Calculated properties

compound & space group & system & method & remark & result \\
\hline
TaB$_2$ & P6/mmm & F trapped at a vacancy of Ta, F (1 B neighbours), off-lattice host B, energy incl. vacancy formation, F delivered from HF with H$_2$ released, μ_Ta = pure Ta & r2SCAN+rVV10 on rescaled r2SCAN geometries & not checked against measurements; the real crystal is probably full of vacancies, unlike this ideal one & dissolution energy neglecting zero-point vibrations 2.52 eV; solution energy including r2SCAN zero-point energy 2.50 eV \\
additional manganese atom in the amorphous Si$_3$N$_4$ matrix & - & q = +1 e, Fermi level in mid-gap, arithmetic mean over the global-minimum sites of the cells & r2SCAN & not checked against measurements; a learned potential made the glass; the guest binds to a flaw of the glass in some cells & incorporation energy with respect to bulk Mn 0.38 eV; solution energy relative to an isolated Mn atom -2.85 eV \\
amorphous Y2Si2O7 & - & one Kr atom, at one cell's lowest site, centred 2 Å from the nearest atom of the undisturbed glass, closest contact Kr to O 2.89 Å & r2SCAN+rVV10 & not checked against measurements; a learned potential made the glass; bonds of the glass change & dissolution energy (referenced to the free gas, negative if favorable) 1.06 eV; zero-point energy (ZPE) contribution to the energy of solution 0.02 eV \\
single added Ir atom in borophosphosilicate glass of composition B:P:Si = 3:2:14 & - & q = +2 e, Fermi level in mid-gap, arithmetic mean over the global-minimum sites of the cells & r2SCAN+rVV10 on r2SCAN geometries & not checked against measurements; the glass is a bond-switching model & incorporation energy with respect to bulk Ir 6.98 eV; solution energy relative to an isolated Ir atom -0.59 eV \\
RuSi & Pm-3m & interstitial vanadium & optB86b-vdW on r2SCAN geometries & not checked against measurements; the lone guest isn't fully relaxed; it pushes an atom of Si off its site & E$_{sol}$(V) vs. bulk V 6.34 eV \\
Mo$_2$C & Pbcn & interstitial Cr & PBEsol on r2SCAN geometries & not checked against measurements & E$_{sol}$(Cr) vs. bulk Cr 4.19 eV \\
TiC & Fm-3m & interstitial Na & optB86b-vdW on r2SCAN geometries & not checked against measurements; it pushes an atom of C off its site & E$_{sol}$(Na) vs. bulk Na 7.28 eV \\
Ti$_2$CN & I4$_1$/amd & substitutional Cr impurity at the Ti site, ordered phase of the alloy & optB86b-vdW on r2SCAN geometries & not checked against measurements & heat of solution of chromium (references: bulk Cr and bulk Ti) 2.58 eV \\
RhAl & Pm-3m & Zn on Al's site, rich limits set by the pure elements or spontaneous vacancies, ignoring other compounds & r2SCAN & not checked against measurements & Zn impurity formation energy in the Rh-rich limit, referenced to bulk Zn -1.28 eV; Zn impurity formation energy in the Al-rich limit, referenced to bulk Zn 0.50 eV \\
Nb$_4$N$_3$ & I4/mmm & substitutional Ag impurity at the Nb site, lowest-energy inequivalent site, rich limits bounded by the elemental phases or spontaneous vacancy formation, competing compounds not considered & optB86b-vdW on r2SCAN geometries & not checked against measurements & Ag impurity formation energy in the Nb-rich limit, referenced to bulk Ag 3.45 eV; Ag impurity formation energy in the N-rich limit, referenced to bulk Ag 1.44 eV \\
amorphous Al2SiO5 & - & one Kr atom, at one cell's lowest site, centred 2.91 Å from the nearest atom of the undisturbed glass, closest contact Kr to O 3.01 Å & rev-vdW-DF2 on r2SCAN+rVV10 geometries & not checked against measurements; a learned potential made the glass & dissolution energy (referenced to the free gas, negative if favorable) -0.11 eV \\
Hf & P6$_3$/mmc & substitutional Ag atom & RPBE on r2SCAN geometries & not checked against measurements & E$_{sol}$(Ag) vs. bulk Ag 0.33 eV \\